Calculated properties

formula, symmetry, theory, result
Zr4VNi4P4, I4/m, r2SCAN meta-GGA, NN Ni–P separation 2.28 Å; NN V–P separation 2.65 Å; NN Zr–P separation 2.66 Å
C9H7N3O, C2/c, r²SCAN+rVV10, NN H–N separation 1.04 Å; NN C–H separation 1.08 Å; NN C–O separation 1.24 Å; NN C–N separation 1.30 Å; shortest C–C distance 1.38 Å
Ti12PdIn3, P4/mmm, r2SCAN meta-GGA, NN Ti–Pd separation 2.79 Å; shortest Ti–Ti distance 2.79 Å; NN Ti–In separation 2.96 Å
LaSc8, I4/mmm, r2SCAN meta-GGA, shortest Sc–Sc distance 3.09 Å; NN La–Sc separation 3.37 Å
BaNiUS4, P-1, r2SCAN meta-GGA, NN Ni–S separation 2.21 Å; NN U–S separation 2.69 Å; NN Ba–S separation 3.03 Å
VW3Cr2B4, Amm2, r2SCAN meta-GGA, shortest B–B distance 1.82 Å; NN Cr–B separation 2.27 Å; NN V–B separation 2.27 Å; NN W–B separation 2.30 Å
LaRhIrGa2, I-4m2, r2SCAN meta-GGA, NN Ir–Ga separation 2.47 Å; NN Rh–Ga separation 2.47 Å; NN La–Ga separation 3.32 Å
half-Heusler GdPtSb, -, r2SCAN meta-GGA, NN Gd–Pt separation 2.87 Å; NN Pt–Sb separation 2.87 Å
ScMg2Au6, C2/c, r2SCAN meta-GGA, NN Mg–Au separation 2.80 Å; NN Sc–Au separation 2.85 Å
Pd4Cu3Sb, Pmma, r2SCAN meta-GGA, NN Pd–Cu separation 2.65 Å; NN Pd–Sb separation 2.69 Å
La2Cu2In, Pbam, r2SCAN meta-GGA, shortest Cu–Cu distance 2.48 Å; NN Cu–In separation 3.03 Å; NN La–Cu separation 3.04 Å
LiBa2CuP2, P-6m2, r2SCAN meta-GGA, NN Cu–P separation 2.50 Å; NN Li–P separation 2.50 Å; NN Ba–Cu separation 3.36 Å
UIr, Cmcm, r2SCAN meta-GGA, NN U–Ir separation 2.82 Å
Ag(HF2)F2, Cmcm, r²SCAN+rVV10, NN H–F separation 1.14 Å; NN Ag–F separation 1.89 Å
fresnoite-type Na2VO(P2O7), -, r²SCAN+U, NN P–O separation 1.49 Å; NN V–O separation 1.59 Å; NN Na–O separation 2.57 Å
CsRbMn2Cl6, P63/mmc, r²SCAN+U+rVV10, NN Mn–Cl separation 2.50 Å; NN Rb–Cl separation 3.54 Å; NN Cs–Cl separation 3.59 Å